Computed values

| Compound | Symmetry | Theory | Mass density [g/cm³] | Energy above the lowest-energy combination of other phases [meV per atom] |
|---|---|---|---|---|
| Ba2CrO2(CO3) | P-42_1m | r2SCAN+U+rVV10 | 5.41 | 61 |